DFT results

Task: estimate the DFT (PBEsol) result for Li2BiVS6 in R-3.
Answer: enthalpy of formation -0.50 eV atom⁻¹